Computed values

amorphous oxide of Ga and Zn in the atomic ratio 2:1, O atom (bonded to 2 Ga and 2 Zn at 1.90 to 2.14 Å), pristine, quenched model 6 by DFT-r2SCAN (remark: such values missed their lab check; a learned potential made the glass) => C_Q(¹⁷O) -2.40 MHz, quadrupole asymmetry parameter η 0.09
In-Ga-Zn oxide (amorphous, 1:4:1 metal atomic ratio), O atom (bonded to 1 In, 1 Ga and 1 Zn; 3.41 Å from the defect) at an O vacancy holding two H (charge +2; as one H on metal and a hydroxyl; the missing O was bonded to 1 In, 1 Ga and 1 Zn; nearest metals Ga at 2.0 Å, In at 2.2 Å, Zn at 2.2 Å, Ga at 3.2 Å and Ga at 3.8 Å) by HSE06 on r2SCAN geometries (remark: such values missed their lab check; a learned potential made the glass) => C_Q(¹⁷O) 6.21 MHz
amorphous In-Ga oxide (In:Ga = 1:2), O atom (bonded to 2 In and 2 Ga at 1.91 to 2.27 Å), defect-free, quenched sample 7 by DFT-r2SCAN (remark: such values missed their lab check; a learned potential made the glass) => C_Q(¹⁷O) -3.33 MHz, quadrupole asymmetry parameter η 0.84
amorphous In-Ga-Zn oxide (In:Ga:Zn = 1:3:6), O atom (neighbours Ga at 1.85 Å (which has 4 O), Zn at 1.97 Å (3 O), Zn at 2.04 Å (5 O), Zn at 2.21 Å (4 O); 2.92 Å from the defect) at an O vacancy (charge 0; the missing O was bonded to 1 Ga and 3 Zn; nearest metals Ga at 1.6 Å, Zn at 1.6 Å, Zn at 2.1 Å, Zn at 2.4 Å and Ga at 3.4 Å) by HSE06 on r2SCAN geometries (remark: such values missed their lab check; a learned potential made the glass) => C_Q(¹⁷O) -3.37 MHz, quadrupole asymmetry parameter η 0.71
amorphous oxide of In and Zn in the atomic ratio 5:1, O atom (bonded to 2 In and 2 Zn at 2.05 to 2.22 Å), pristine, quenched model 4 by HSE06 on r2SCAN geometries (remark: such values missed their lab check; a learned potential made the glass) => C_Q(¹⁷O) 4.33 MHz
amorphous In-Ga oxide (In:Ga = 1:1), O atom (bonded to 2 In and 1 Ga; 2.59 Å from the defect) at an O vacancy holding one H (charge -1; as H on metal; the missing O was bonded to 2 In and 1 Ga; nearest metals Ga at 1.5 Å, In at 1.8 Å, In at 2.3 Å, Ga at 3.0 Å and Ga at 3.3 Å) by LAK on r2SCAN geometries (remark: such values missed their lab check; a learned potential made the glass; it may ionize in a larger cell; metals trap two of the electrons, and in HSE06 such forms are almost never as stable as charge +1) => C_Q(¹⁷O) 5.27 MHz
In-Ga-Zn oxide (amorphous, 1:1:4 metal atomic ratio), O atom (bonded to 1 In, 1 Ga and 1 Zn; 2.89 Å from the defect) at an O vacancy (charge 0; the missing O was bonded to 1 In and 3 Zn; nearest metals Zn at 1.5 Å, Zn at 1.6 Å, Zn at 1.6 Å, In at 2.4 Å and Zn at 3.6 Å) by LAK on r2SCAN geometries (remark: such values missed their lab check; a learned potential made the glass) => C_Q(¹⁷O) 4.13 MHz
In-Ga-Zn oxide (amorphous, 2:1:3 metal atomic ratio), O atom (bonded to 3 In and 1 Zn at 2.00 to 2.28 Å), pristine, quenched model 7 by DFT-r2SCAN (remark: such values missed their lab check; a learned potential made the glass) => C_Q(¹⁷O) -1.86 MHz, quadrupole asymmetry parameter η 0.84